[binary-encounter-Bethe (BEB) theory on Hartree-Fock orbitals with an ωB97M-V threshold] gaseous SnCl3(OtBu), name: (tert-butoxo)trichlorotin (remark: not checked against measurements): total electron-impact ionization cross section at 12 eV = 0.161 Å², total electron-impact ionization cross section at 15 eV = 1.70 Å², total electron-impact ionization cross section at 20 eV = 6.96 Å², total electron-impact ionization cross section at 30 eV = 14.7 Å², total electron-impact ionization cross section at 50 eV = 21.5 Å², total electron-impact ionization cross section at 70 eV = 23.0 Å²
[r2SCAN on r2SCAN+rVV10 geometries] a free-standing (111) film of 5 cation layers cut from polar orthorhombic (Pca21) HfO2, polar axis c, with 4 × (O replaced by NH) on each face per 45 Å² cell (remark: not checked against measurements; includes the effect of the field from its faces' net charge): excess energy per surface area (mean of both faces, relative to the crystal and free NH3 and H2O at 0 K) = 3.141 J/m², energy relative to the bulk monoclinic (P21/c) phase and free NH3 and H2O at 0 K = 942.3 meV per cation, energy change from the bare film (per O replaced by NH, taking up NH3 and giving off H2O, negative if favorable) = 1.149 eV
[r2SCAN+rVV10] one Ga adatom on free-standing monolayer 1H-MoS2 with a 21.8° pentagon-heptagon tilt boundary containing S-S bonds, as adsorbed: Bader charge of Ga = 0.67 e, shortest Ga-S distance = 2.65 Å
[r²SCAN] zirconium(III) nitride (ZrN) (space group Fm-3m), freestanding NW (wire axis ∥ [100], D = 0.63 nm), 12-atom Zr6N6 repeat unit, axial transport at 300 K (remark: not checked against measurements): ballistic conductance (Fermi level shifted by -0.2 eV) = 3.19 G₀, ballistic conductance (Fermi level shifted by -0.1 eV) = 3.92 G₀, ballistic conductance (Fermi level shifted by +0.1 eV) = 3.97 G₀, ballistic conductance (Fermi level shifted by +0.2 eV) = 3.95 G₀